{"formula": "Ca3Ti2O7", "sg": "Cmc21", "xc": "r2SCAN meta-GGA", "formation energy [eV/atom]": -3.4, "expt.": "formation enthalpy -4004 kJ/mol (298 K)"}
{"formula": "AlTa₇N₈", "sg": "Fm3̄m", "xc": "r2SCAN meta-GGA", "formation energy [eV/atom]": -1.0}
{"formula": "Sr4Hf1.429Ti1.571O10", "sg": "I4/mmm", "case": "random alloy", "xc": "r2SCAN meta-GGA", "formation energy [eV/atom]": -3.5}
{"formula": "Cu₂MgSiSe₀.₄₁₇S₃.₅₈₃", "sg": "Pmn2₁", "case": "randomly mixed alloy", "xc": "r2SCAN meta-GGA", "formation energy [eV/atom]": -0.8}
{"formula": "B₀.₆₃₃Ni₀.₃₆₇As", "sg": "F4̄3m", "case": "randomly mixed alloy", "xc": "r2SCAN meta-GGA", "formation energy [eV/atom]": 0.0}
{"formula": "Sr₀.₂₅Ca₀.₇₅Ta₂O₆", "sg": "Pnma", "case": "randomly mixed alloy", "xc": "r2SCAN meta-GGA", "formation energy [eV/atom]": -3.3}
{"formula": "RbTl₂CuO₂", "sg": "Pnnm", "xc": "r2SCAN+rVV10", "formation energy [eV/atom]": -0.8}
{"formula": "V0.25Ti0.75O2", "sg": "Pmma", "case": "random alloy", "xc": "r2SCAN+U", "formation energy [eV/atom]": -3.1}
{"formula": "Ba3FeO5", "sg": "Pnma", "xc": "r2SCAN+U", "formation energy [eV/atom]": -2.5}
{"formula": "Zr0.938Co0.062O2", "sg": "P21/c", "case": "random alloy", "xc": "r2SCAN meta-GGA", "formation energy [eV/atom]": -3.5}
{"formula": "Ca₃NiMnO₆", "sg": "R3̄c", "xc": "r2SCAN+U", "formation energy [eV/atom]": -2.6}
{"formula": "Pb₂Bi₂Se₂S₃", "sg": "P3̄m1", "xc": "r2SCAN+rVV10", "formation energy [eV/atom]": -0.5}
{"formula": "NaAgRe₂O₈", "sg": "C2/m", "xc": "r2SCAN+rVV10", "formation energy [eV/atom]": -1.6}
{"formula": "ThCr2Si2-type BaNi₂As₂", "xc": "r2SCAN meta-GGA", "formation energy [eV/atom]": -0.7}
{"formula": "Nb₃Te₄", "sg": "P6₃/m", "xc": "r2SCAN+rVV10", "formation energy [eV/atom]": -0.6}
{"formula": "Ni2Fe3Sn(PO4)6", "sg": "R3", "xc": "r2SCAN meta-GGA", "formation energy [eV/atom]": -2.0}
{"formula": "δ-TaN", "sg": "Fm-3m", "xc": "r2SCAN meta-GGA", "formation energy [eV/atom]": -1.0, "expt.": "TaN (phase not stated): formation enthalpy -58.2 kcal/mol (298 K)"}
{"formula": "cubic TiS₂", "sg": "Fd3̄m", "xc": "r2SCAN meta-GGA", "formation energy [eV/atom]": -1.5, "expt.": "TiS2 (A (low-temperature solid), P-3m1): formation enthalpy -407.1 kJ/mol (298 K)"}
{"formula": "Tl₂PbS₂", "sg": "P3̄m1", "xc": "r2SCAN+rVV10", "formation energy [eV/atom]": -0.5}
{"formula": "Co₂MnGa₀.₂₅Sb₀.₇₅", "sg": "Fm3̄m", "case": "randomly mixed alloy", "xc": "r2SCAN meta-GGA", "formation energy [eV/atom]": -0.2}
{"formula": "Ni₅AlSe₂", "sg": "I4/mmm", "xc": "r2SCAN+rVV10", "formation energy [eV/atom]": -0.4}
{"formula": "TlSe-type InGaTe2", "sg": "I4/mcm", "xc": "r2SCAN+rVV10", "formation energy [eV/atom]": -0.3}
{"formula": "GdYBiO₂", "sg": "I4/mmm", "case": "randomly mixed alloy", "xc": "r2SCAN meta-GGA", "formation energy [eV/atom]": -2.9}
{"formula": "Zr0.625Cr0.375O2", "sg": "P21/c", "case": "random alloy", "xc": "r2SCAN meta-GGA", "formation energy [eV/atom]": -3.0}
{"formula": "Ta2PdS6", "sg": "C2/m", "xc": "r2SCAN+rVV10", "formation energy [eV/atom]": -1.0}
{"formula": "Ca₀.₈₇₅Sr₀.₁₂₅SnO₃", "sg": "Pnma", "case": "randomly mixed alloy", "xc": "r2SCAN meta-GGA", "formation energy [eV/atom]": -2.5}
{"formula": "Ta₂O₄.₆₆₇Se₀.₃₃₃", "sg": "C2/c", "case": "randomly mixed alloy", "xc": "r2SCAN meta-GGA", "remark": "The cell didn't keep the structure that is given, since its atoms moved up to 0.9 Å from their sites, so its values are those of a distorted form", "formation energy [eV/atom]": -2.8}
{"formula": "MgRu₂O₆", "sg": "P4₂/mnm", "xc": "r2SCAN meta-GGA", "formation energy [eV/atom]": -1.5}
{"formula": "MgTeSe (Se fraction 0.5)", "sg": "P6₃mc", "case": "randomly mixed alloy", "xc": "r2SCAN+rVV10", "formation energy [eV/atom]": -1.2}
{"formula": "Pt₃Ge₀.₅Ga₀.₅", "sg": "I4/mcm", "case": "randomly mixed alloy", "xc": "r2SCAN meta-GGA", "remark": "The cell didn't keep the structure that is given, since the atoms of one kind of site moved 0.10 Å together, so its values are those of a distorted form", "formation energy [eV/atom]": -0.4}
{"formula": "Ti2InN0.5C0.5", "sg": "P63/mmc", "case": "random alloy", "xc": "r2SCAN meta-GGA", "formation energy [eV/atom]": -1.0}
{"formula": "Mo(Se₀.₉₃₉₅Te₀.₀₆₀₅)₂", "sg": "R3m", "case": "randomly mixed alloy", "xc": "r2SCAN+rVV10", "formation energy [eV/atom]": -0.7}